Computed values

LAK on r²SCAN geometries run on amorphous In-Zn-O with In:Zn = 2:1, In atom (bonded to 5 O; to 6 O without the defect; 2.06 Å from the defect) at an O vacancy (charge 0; the missing O was bonded to 3 In; nearest metals In at 1.6 Å, In at 2.0 Å, In at 2.1 Å, Zn at 3.6 Å and Zn at 3.6 Å) (remark: such values missed their lab check, which had only other elements; a learned potential made the glass) finished: quadrupole coupling C_Q of ¹¹⁵In = -185 MHz
HSE06 on r²SCAN geometries run on amorphous InGaZnO_x (In/Ga/Zn molar ratio 2/3/1), In atom (bonded to 5 O; 3.64 Å from the defect) at an O vacancy (charge 0; the missing O was bonded to 2 In, 1 Ga and 1 Zn; nearest metals Zn at 1.6 Å, Ga at 1.7 Å, In at 2.4 Å, In at 2.6 Å and In at 3.5 Å) (remark: such values missed their lab check, which had only other elements; a learned potential made the glass) finished: quadrupole coupling C_Q of ¹¹⁵In = -112 MHz
LAK on r²SCAN geometries run on amorphous In-Ga-O with In:Ga = 3:1, In atom (bonded to 6 O; 3.56 Å from the defect) at interstitial H (charge -1; as a hydroxyl; nearest metals In at 2.4 Å, In at 2.6 Å, In at 2.8 Å, In at 2.8 Å and In at 3.5 Å) (remark: such values missed their lab check, which had only other elements; a learned potential made the glass; it may ionize in a larger cell; metals trap two of the electrons, and in HSE06 such forms are almost never as stable as charge +1; includes a lasting rearrangement of the glass) finished: quadrupole coupling C_Q of ¹¹⁵In = 169 MHz
HSE06 on r²SCAN geometries run on amorphous In2O3 (a-In2O3), In atom (bonded to 6 O at 2.09 to 2.37 Å), quenched sample no. 5, free of defects (remark: such values missed their lab check, which had only other elements; a learned potential made the glass) finished: quadrupole coupling C_Q of ¹¹⁵In = 186 MHz
r2SCAN run on amorphous In-Zn oxide (In:Zn = 5:1), In atom (bonded to 6 O at 2.10 to 2.37 Å), defect-free, quenched sample 6 (remark: such values missed their lab check, which had only other elements; a learned potential made the glass) finished: quadrupole coupling C_Q of ¹¹⁵In = 173 MHz, field-gradient asymmetry η = 0.55
HSE06 on r²SCAN geometries run on amorphous In-Ga oxide (In:Ga = 2:1), In atom (neighbours O at 2.07, 2.11, 2.30, 2.30 and 2.55 Å; H at 1.76 Å; nearest metal In at 3.03 Å; 1.76 Å from the defect) at an O vacancy holding one H (charge -1; as H on metal; the missing O was bonded to 2 In and 1 Ga; nearest metals In at 1.6 Å, Ga at 1.8 Å, In at 2.2 Å, In at 3.5 Å and In at 3.5 Å) (remark: such values missed their lab check, which had only other elements; a learned potential made the glass; it may ionize in a larger cell; metals trap two of the electrons, and in HSE06 such forms are almost never as stable as charge +1) finished: quadrupole coupling C_Q of ¹¹⁵In = -459 MHz, field-gradient asymmetry η = 0.67
LAK on r²SCAN geometries run on amorphous InGaZnO_x (In/Ga/Zn molar ratio 10/1/1), In atom (bonded to 4 O; to 5 O without the defect; 3.96 Å from the defect) at interstitial H (charge +1; as a hydroxyl; nearest metals In at 2.6 Å, In at 2.6 Å, Zn at 2.7 Å, In at 2.8 Å and In at 3.3 Å) (remark: such values missed their lab check, which had only other elements; a learned potential made the glass) finished: quadrupole coupling C_Q of ¹¹⁵In = -295 MHz
LAK on r²SCAN geometries run on amorphous In-Ga-O with In:Ga = 1:1, In atom (bonded to 5 O; 2.46 Å from the defect) at an O vacancy (charge 0; the missing O was bonded to 3 In and 1 Ga; nearest metals Ga at 1.5 Å, In at 2.0 Å, In at 2.4 Å, In at 2.5 Å and Ga at 3.5 Å) (remark: such values missed their lab check, which had only other elements; a learned potential made the glass) finished: quadrupole coupling C_Q of ¹¹⁵In = -320 MHz